| crystal | case | functional | remark | per-cell infrared absorption intensity for light polarized normal to the surface [km/mol] |
|---|---|---|---|---|
| amorphous SiO<sub>2</sub> surface with 4.1 OH groups per nm² | band of the Si-O stretch of OH bonded to Si (mixed with the Si-O stretch of O bonded to Hf and Si; the higher in wavenumber of 2 such; one mode per cell) at the reacting site after the step O-H* + O-HfI3* → (O)2HfI2* + HI (earlier: HfI4 binds at O-H and loses I as HI), computational cell 1.5 nm² in area | rev-vdW-DF2 | not checked against measurements; one small patch, and a learned potential made the glass; the product may have lower forms | 82 |
| Ru(0001), with a quarter layer of O in hcp hollows (2×2) | band of the C-H stretch of CH3 bonded to C (the higher in wavenumber of 2 such; one mode per cell) at the reacting site after the step ZnEt2 → ZnEt* + Et*, 1.0 nm² cell | PBEsol | not checked against measurements; the product may have lower forms | 0.9 |